Compound  Symmetry  experiment  Method  Remark  Result
ZrTiO4  P-421m  ZrTiO4 (Pbcn): refractive index = 2.2 (film, at 500 nm)  DFT (PBE)  -  one-third of the trace of the high-frequency dielectric tensor 6.320; n_avg (long-wavelength limit, mean over directions) 2.514; birefringence (n_e − n_o) 0.160
MoNP3W  No. 8  -  TPSS  doubtful: it includes the strain energy of another functional's geometry  formation energy -0.25 eV per atom